Calculated properties

We ran PBEsol on HSE06 geometries on a pair made of a nitrogen-site vacancy and substitutional zirconium on the aluminum site in aluminum nitride (charge +1, spin 1/2, about Cs symmetry, nucleus: Zr with 4 N at 2.04 to 2.79 Å, part of the defect and with the most spin) (remark: hardly checked against measurements for such a metal; the orbital term is left out, and may be large; the isotropic part lacks core polarization) and found that its axial hyperfine parameter b of ⁹¹Zr (defined by A∥ = a + 2b) is 16.3 MHz. When a pair made of substitutional silicon on the zirconium site and substitutional calcium on the zirconium site in monoclinic zirconia [P2₁/c] (charge -1, spin 1/2, about C1 symmetry, nucleus: Zr with 7 O at 2.07 to 2.28 Å, 2.18 Å from the atom with the most spin) is calculated with r2SCAN on HSE06 geometries (remark: this charge is never the stable one; the isotropic part lacks core polarization; in a test radical the isotropic part was over 25% off the all-electron value), the axial hyperfine parameter b of ⁹¹Zr (defined by A∥ = a + 2b) is -2.00 MHz. When a pair made of substitutional tungsten on the hafnium site and substitutional aluminum on the zirconium site in HZO [Pc] (polar orthorhombic phase, Hf and Zr in alternate (001) planes, charge 0, spin 1/2, about C1 symmetry, nucleus: Zr with 7 O at 2.03 to 2.31 Å, 3.45 Å from the atom with the most spin) is calculated with HSE06 (remark: hardly checked against measurements for such a metal; the isotropic part lacks core polarization), the axial hyperfine parameter b of ⁹¹Zr (defined by A∥ = a + 2b) is -0.55 MHz. We ran DD-PBE0 on HSE06 geometries on a pair made of a hydrogen interstitial defect and substitutional aluminum on the silicon site in zirconium silicate [I4₁/amd] (charge +1, spin 1/2, about C1 symmetry, nucleus: Zr with 8 O at 2.06 to 2.32 Å, 2.23 Å from the atom with the most spin) (remark: the isotropic part lacks core polarization) and found that its axial hyperfine parameter b of ⁹¹Zr (defined by A∥ = a + 2b) is 0.56 MHz. When a pair made of substitutional zirconium on the aluminum site and substitutional calcium on the aluminum site in alpha-alumina [R3̄c] (charge -1, spin 1/2, about C3 symmetry, nucleus: Zr with 6 O at 2.07 to 2.14 Å, part of the defect and with the most spin) is calculated with PBEsol on HSE06 geometries (remark: hardly checked against measurements for such a metal; the orbital term is left out, and may be large; the isotropic part lacks core polarization), the axial hyperfine parameter b of ⁹¹Zr (defined by A∥ = a + 2b) is -21.8 MHz.